Calculated properties

La$_{5}$RuAg$_{2}$ (space group #55) was studied in DFT-r2SCAN, where its worst-axis ρ$_{0λ}$ equals 33.4 ×10⁻¹⁶ Ω m².
Within DFT-r2SCAN, Cu$_{6}$Zn$_{5}$In (space group #65) is found to have a worst-axis ρ$_{0λ}$ of 9.20 ×10⁻¹⁶ Ω m².
Within DFT-r2SCAN, Zr$_{3}$PdIn$_{4}$ (space group #123) is found to have a worst-axis ρ$_{0λ}$ of 23.1 ×10⁻¹⁶ Ω m².
Ta$_{2}$CuZn (space group #99) was studied in DFT-r2SCAN, where its worst-axis ρ$_{0λ}$ equals 15.2 ×10⁻¹⁶ Ω m².
Within r2SCAN+rVV10, Ce$_{4}$SnSe$_{3}$ (space group #139) is found to have a worst-axis ρ$_{0λ}$ of 53.4 ×10⁻¹⁶ Ω m².
Ba$_{7}$Al$_{13}$ (space group #164) was studied in DFT-r2SCAN, where its worst-axis ρ$_{0λ}$ equals 86.6 ×10⁻¹⁶ Ω m².
Within DFT-r2SCAN, Cu$_{4}$AgZn$_{5}$ (space group #123) is found to have a worst-axis ρ$_{0λ}$ of 10.1 ×10⁻¹⁶ Ω m².
Yb2Cu2Al (space group Immm) was studied in DFT-r2SCAN, where its worst-axis ρ$_{0λ}$ equals 17.1 ×10⁻¹⁶ Ω m².